Simulation summary

- Cu(C<sub>2</sub>H<sub>5</sub>)* → Cu* + C<sub>2</sub>H<sub>5</sub>* on the Cu(111) surface: optB88-vdW//rev-vdW-DF2 (remark: this method puts whole depositions too far uphill) reaction energy E<sub>rxn</sub>, non-interacting separate adsorbates 0.36 eV